{"formula": "Mg2RuSn", "sg": "P63/mmc", "xc": "PBEsol", "lowest ω_opt(Γ) (< 0 if imaginary) [1/cm]": 69.09}